Crystal & Symmetry & System & Functional & Result \\
\hline
Ag$_{4}$PbGeS$_{6}$ & Cm & P = 8 GPa & SOGGA & mean density of states in a window of roughly ±0.4 eV centred on E$_{F}$ 0.305 states/eV per atom \\
Mo$_{5}$Ni$_{4}$ intermetallic & I4/mmm & uniaxial strain ∥ [110]: -2% & r2SCAN & average strain perpendicular to the loading direction 0.843 % \\